DFT results

Q: What does HSE06 hybrid DFT give for Pb3ZnS4 (P4/mmm)?
A: The calculated bandgap is 0.8 eV.

Task: estimate the HSE06 hybrid DFT result for TiF4 (#43).
Answer: calculated bandgap 6.7 eV

Q: What does HISS give for KNaPH (P3m1)?
A: The calculated bandgap is 2.2 eV.

Task: estimate the r2SCAN+rVV10 result for BeMn3Se4 (#160) (remark: not the ground state).
Answer: calculated bandgap 0.6 eV

Task: estimate the rVV10 result for GeSb2S2Te2 (#160) (remark: doubtful: the gap is so narrow that the bands may be crossed or inverted).
Answer: calculated bandgap 0.0 eV

Q: What does HSE06+D3 give for HgTeS2 (#12)?
A: The calculated bandgap is 1.2 eV.

Task: estimate the HSE12 result for YTiHfIr2 (#119).
Answer: calculated bandgap 0.0 eV

Q: What does HSE06 hybrid DFT give for Be2Zn3SSe4 (#160) (pressure: 6 GPa)?
A: The calculated bandgap is 3.1 eV.